[GGA-PBE] C2 Sb1 V1 in R3m, neutral vanadium-on-Sb antisite defect, 28-atom cell: net spin moment of the cell = 1.941 μB, largest spin moment on one atom = 0.534 μB